aqueous conversion of [Ni(C7H3NO4)(H2O)3] (octahedral, triplet, ligand bound by 2 carboxyl O and 1 ring N) to [Ni(C7H3NO4)(H2O)4] (octahedral, triplet, ligand bound by 1 carboxyl O and 1 ring N), balanced by liquid water; ligand, in any protonation state: dipicolinate / ωB97M-V/SMD//B3LYP-D4 with no outer waters (remark: not checked against measurements) / ΔG°(25 °C): 18.7 kJ/mol
aqueous conversion of [MoO2(C4H4O6)(OH)(H2O)]⁻ (distorted octahedral, singlet, ligand bound by 1 alcohol O and 1 carboxyl O, protonated at alcohol O and carboxyl O) to [MoO2(C4H4O6)(OH)]⁻ (square pyramidal, singlet, ligand bound by 1 alcohol O and 1 carboxyl O, protonated at alcohol O and carboxyl O), balanced by liquid water; ligand, in any protonation state: L-tartrate / r²SCAN-D4/SMD//B3LYP-D4 with no outer waters (remark: not checked against measurements) / ΔG°(25 °C): -4.2 kJ/mol
aqueous conversion of [FeCl3(H2O)3] (distorted octahedral, sextet) to [FeCl3(H2O)] (tetrahedral, sextet), balancing H2O in the liquid state / r²SCAN-D4/SMD//B3LYP-D4 with no outer waters (remark: not checked against measurements) / ΔG°(25 °C): 6.2 kJ/mol
aqueous conversion of [Ti(C2H3O3)(OH)3(H2O)] (distorted octahedral, singlet, ligand bound by 1 alcohol OH and 1 carboxyl O, protonated at coordinated alcohol O) to [Ti(C2H2O3)(OH)2(H2O)] (trigonal bipyramidal, singlet, ligand bound by 1 alcohol O and 1 carboxyl O), balanced by liquid water; ligand, in any protonation state: glycolate / ωB97M-V/SMD//B3LYP-D4 with no outer waters (remark: not checked against measurements) / ΔG°(25 °C): 4.4 kJ/mol
aqueous conversion of [CrO2F2] (tetrahedral, singlet) to [CrO2F2(H2O)2] (octahedral, singlet), balancing H2O in the liquid state / ωB97M-V/SMD//B3LYP-D4 with no outer waters (remark: not checked against measurements) / ΔG°(25 °C): 16.0 kJ/mol
aqueous conversion of [Bi(NH3)(OH)(H2O)5]²⁺ (distorted pentagonal bipyramidal, singlet) to [Bi(NH3)(OH)(H2O)4]²⁺ (pentagonal pyramidal, singlet), balancing H2O in the liquid state / LC-ωPBE-D3(BJ)/SMD//B3LYP-D4 with no outer waters (remark: not checked against measurements) / ΔG°(25 °C): -9.0 kJ/mol
aqueous conversion of [NbO(C2H6O7P2)(OH)(H2O)2] (distorted octahedral, singlet, ligand bound by 2 phosphoryl O, protonated at alcohol O and phosphoryl O ×2) to [Nb(C2H6O7P2)(OH)3(H2O)] (octahedral, singlet, ligand bound by 2 phosphoryl O, protonated at alcohol O and phosphoryl O ×2), balanced by liquid water; ligand, in any protonation state: 1-hydroxyethane-1,1-diphosphonate / ωB97M-V/SMD//B3LYP-D4 with no outer waters (remark: not checked against measurements) / ΔG°(25 °C): 12.4 kJ/mol
aqueous conversion of [Cu(NH2OH)2(H2O)4]²⁺ (octahedral, doublet, ligand bound by 1 O on N and 1 amine N, protonated at O on N and amine N) to [Cu(NH2OH)2(H2O)4]²⁺ (octahedral, doublet, ligand bound by 2 amine N, protonated at O on N ×2), ligand, in any protonation state: hydroxylamine / ωB97M-V/SMD//B3LYP-D4 with 12 explicit outer waters and a learned potential's vibrations (remark: not checked against measurements; unsure by about 10 kJ/mol) / ΔG°(25 °C): 3.0 kJ/mol
aqueous conversion of [Ce(NH3)(OH)(H2O)6]²⁺ (distorted square antiprismatic, doublet) to [Ce(NH3)(OH)(H2O)4]²⁺ (octahedral, doublet), balancing H2O in the liquid state / LC-ωPBE-D3(BJ)/SMD//B3LYP-D4 with no outer waters (remark: not checked against measurements) / ΔG°(25 °C): -5.4 kJ/mol
the aqueous conversion of [RuO2F2(H2O)] (trigonal bipyramidal, triplet) to [RuOF2(OH)2(H2O)] (octahedral, singlet), balanced by liquid water / r²SCAN-D4/SMD//B3LYP-D4 with no outer waters (remark: not checked against measurements) / ΔG°(25 °C): 15.6 kJ/mol
aqueous conversion of [VO2(H2O)4]⁺ (distorted octahedral, singlet) to [VO2(H2O)3]⁺ (trigonal bipyramidal, singlet), balancing H2O in the liquid state / r²SCAN-D4/SMD//B3LYP-D4 with no outer waters (remark: not checked against measurements) / ΔG°(25 °C): 6.1 kJ/mol
aqueous conversion of [Cu(C6H12NO4)(H2O)] (roughly tetrahedral, singlet, ligand bound by 1 alcohol OH, 1 amine N and 1 carboxyl O, protonated at alcohol O and coordinated alcohol O) to [Cu(C6H12NO4)(H2O)2] (tetrahedral, singlet, ligand bound by 1 amine N and 1 carboxyl O, protonated at alcohol O ×2), balanced by liquid water; ligand, in any protonation state: bicinate / ωB97M-V/SMD//B3LYP-D4 with no outer waters (remark: not checked against measurements) / ΔG°(25 °C): 25.5 kJ/mol
aqueous conversion of [Cu(OH)(H2O)5]²⁺ (octahedral, triplet) to [Cu(OH)(H2O)5]²⁺ (octahedral, singlet) / r²SCAN-D4/SMD//B3LYP-D4 with no outer waters (remark: not checked against measurements; a ligand is largely a radical, so the oxidation state is only formal) / ΔG°(25 °C): -10.6 kJ/mol
aqueous conversion of [PbCl(OH)(H2O)2] (seesaw, singlet) to [PbCl(OH)(H2O)] (trigonal pyramidal, singlet), balancing H2O in the liquid state / r²SCAN-D4/SMD//B3LYP-D4 with no outer waters (remark: not checked against measurements) / ΔG°(25 °C): -4.6 kJ/mol
aqueous conversion of [Cu(C2H4NO2)(H2O)3]⁺ (square pyramidal, doublet, ligand bound by 1 O on N and 1 carbonyl O, protonated at amide N) to [Cu(C2H4NO2)(H2O)2]⁺ (square planar, doublet, ligand bound by 1 O on N and 1 carbonyl O, protonated at amide N), balanced by liquid water; ligand, in any protonation state: acetohydroxamate / r²SCAN-D4/SMD//B3LYP-D4 with no outer waters (remark: not checked against measurements) / ΔG°(25 °C): 8.4 kJ/mol
aqueous conversion of [CoF5(OH)]³⁻ (octahedral, quintet) to [CoF5(OH)]³⁻ (octahedral, singlet) / r²SCAN-D4/SMD//B3LYP-D4 with no outer waters (remark: not checked against measurements; a species may have a lower form) / ΔG°(25 °C): 6.5 kJ/mol